According to DFT (r2SCAN), the hexagonal Laves phase Co₂Mg(0001) surface has a WF of 3.39 eV.
At the DFT (r2SCAN) level, the (110) surface of Ru2GeP (P21/c) shows a WF of 4.74 eV.
At the DFT (r2SCAN) level, the trigonal intermetallic LaMg₂Bi₂(0001) surface (#164) shows a WF of 3.00 eV.
According to DFT (r2SCAN), a (201) slab of orthorhombic Y₂AlGe₃ (yttrium aluminum germanide) (#62) has a WF of 4.14 eV.
At the DFT (r2SCAN) level, a (013) slab of orthorhombic La₃Mg₄Si₄ (lanthanum magnesium silicide) (#71) shows a WF of 2.45 eV.
According to r²SCAN+rVV10, the (130) surface of ScPt2Si (Cmcm) has a WF of 4.44 eV.
At the DFT-PBEsol level, the tetragonal ordered In₀.₅Ga₀.₅Bi(112) surface (#115) shows a WF of 4.05 eV.
According to DFT (r2SCAN), a (101̄4) slab of rhombohedral Th₂C (thorium carbide) (#166) has a WF of 2.96 eV.